Simulation summary

CaBiMn2GaO8 in P2_1/m by r2SCAN+rVV10 => cell volume per atom 12 Å³/atom
NaCaAlH2F4 in P321 by r2SCAN+rVV10 => cell volume per atom 12 Å³/atom